First-principles data

Within transition-state theory on r2SCAN+rVV10, bis(ethylcyclopentadienyl)ruthenium adsorbed on a full inhibitor layer of 1,3-diisopropylimidazol-2-ylidene (bound by IiPr → C9H15N2* + ½ H2; 1.7 per nm²) on clean (100)-oriented TiN surface (1.78 nm² cell) (remark: not checked against measurements; with estimated vibrations) is found to have a Arrhenius activation energy of molecular desorption (250 °C) of 0.82 eV, a log10 of the prefactor of molecular desorption in s⁻¹ (250 °C) of 18.2, a log10 of the rate constant of molecular desorption in s⁻¹ (150 °C) of 8.4, a log10 of the rate constant of molecular desorption in s⁻¹ (250 °C) of 10.3 and a log10 of the rate constant of molecular desorption in s⁻¹ (350 °C) of 11.6.
Within transition-state theory on HSE06-D3(BJ)//r2SCAN+rVV10, bis(ethylcyclopentadienyl)ruthenium adsorbed on a full inhibitor layer of (3-aminopropyl)triethoxysilane (bound by APTES → SiC9H22NO3* + H*; 1.7 per nm²) on amorphous Si3N4 with surface densities of 4.3 NH2 and 4.3 NH per nm² (1.16 nm² cell) (remark: not checked against measurements; one patch of a glass that a learned potential made; the reference layer relaxed to a lower form; the slab has a lower form; with estimated vibrations) is found to have a Arrhenius activation energy of molecular desorption (250 °C) of 0.79 eV, a log10 of the rate constant of molecular desorption in s⁻¹ (150 °C) of 8.8, a log10 of the rate constant of molecular desorption in s⁻¹ (250 °C) of 10.6 and a log10 of the rate constant of molecular desorption in s⁻¹ (350 °C) of 11.8.